DFT results

| Crystal | Space group | System | Method | Remark | Average DOS within approximately ±0.4 eV of the Fermi level [states/eV per atom] |
|---|---|---|---|---|---|
| ordered Hf0.5Ti0.5GeSi | F222, No. 22 | 1/1 SL | LAK | - | 0.316 |
| ZrTaSi2 (zirconium tantalum silicide) | Pmn2_1, No. 31 | - | PBE | - | 0.442 |
| ordered Hf0.5Ti0.5W0.5Mo0.5Si2 | Pmm2, No. 25 | 1/1 SL | LDA | - | 0.464 |
| TiPt2NiSi4 (titanium platinum nickel silicide) | Pm, No. 6 | - | PBE | doubtful: the average over energy may be far from the value at the Fermi level itself, and can even change the other way | 0.536 |
| CaBi2 intermetallic | Cmcm, No. 63 | - | PBEsol | - | 0.384 |
| CuPt intermetallic | P4/mmm, No. 123 | 1/1 SL | r2SCAN | doubtful | 0.765 |
| Nb3Ta3As2P4 | Imm2, No. 44 | 1/1 SL | PBEsol | - | 0.240 |
| PtPdTe4 (platinum palladium telluride) | P2/m, No. 10 | - | PBE+D3(BJ) | - | 0.436 |